Calculated properties

crystal; symmetry; system; method; remark; surface energy [J/m2]
(101̄1) Cu₄InB₆Se₆ surface; No. 148; -; r2SCAN; -; 0.35
(110) LiZn₂AlS₄ surface; No. 82; -; r2SCAN; -; 0.74
(112̄2) MgMnGe₃O₈ surface; No. 186; -; r2SCAN+U; may be polar; 1.06
GaAlF4; Cc; (100) surface; r2SCAN; may be polar; 1.87